r2SCAN gives AgCuGa₂O₄ [P6̄m2] (-2.4% (0001) biaxial strain) a volume of 11.0 Å³/atom.

r2SCAN+D3(BJ)-ATM gives Cu₃Sn₄ [C2/m] a volume of 19.4 Å³/atom.

SevenNet-l3i5 (machine-learned potential) predicts that Ti4Zr [I4/m] (remark: doubtful: it relaxed to a cell whose proportions differ from the given one's by over 8%) has a volume of 18.6 Å³/atom.

BEEF-vdW predicts that PdAg [P6̄m2] has a volume of 17.0 Å³/atom.